Computed values

Formula  Symmetry  Functional  Remark  Average altermagnetic splitting ⟨ΔE⟩ from HSE06 [eV]
AgVI3  R3c, No. 161  a test of r2SCAN+U+rVV10's magnetic order (no splitting calculated)  not an altermagnet  0.000